Calculated properties

Ti9PbSi2C6 (P6_3/mcm) by DFT (r2SCAN) -> mass per unit volume 5.63 g/cc, ΔE vs. competing phases 24 meV per atom, energy of cohesion 6.42 eV/atom, electronic DOS g(E_F) 0.33 per eV per atom
V4Mn2C3 (P4/mmm) by DFT (r2SCAN) -> mass per unit volume 6.16 g/cc, energy of cohesion 5.76 eV/atom, electronic DOS g(E_F) 0.596 per eV per atom
CuZnP (F-43m), no spin by r2SCAN+rVV10 -> mass per unit volume 6.02 g/cc, energy of cohesion 3.25 eV/atom
Bi3O4 (C2/c) by r2SCAN+rVV10 -> mass per unit volume 9.06 g/cc, ΔE vs. competing phases 44 meV per atom, energy of cohesion 3.96 eV/atom, electronic DOS g(E_F) 0.04 per eV per atom
Nb4P3N (R3m) by r2SCAN+rVV10 -> mass per unit volume 6.83 g/cc, ΔE vs. competing phases 136 meV per atom, energy of cohesion 6.38 eV/atom, electronic DOS g(E_F) 0.50 per eV per atom
Co6Ni3In14 (C222) by DFT (LDA) -> mass per unit volume 8.92 g/cc, ΔE vs. competing phases 98 meV per atom, electronic DOS g(E_F) 0.96 per eV per atom
CuAu2TiSe4 (P2/m) by r2SCAN+rVV10 -> mass per unit volume 7.74 g/cc, ΔE vs. competing phases 55 meV per atom, energy of cohesion 3.94 eV/atom, electronic DOS g(E_F) 0.14 per eV per atom
RhC2O5 (P21/c) by r2SCAN+rVV10 -> mass per unit volume 3.35 g/cc, ΔE vs. competing phases 71 meV per atom, energy of cohesion 5.60 eV/atom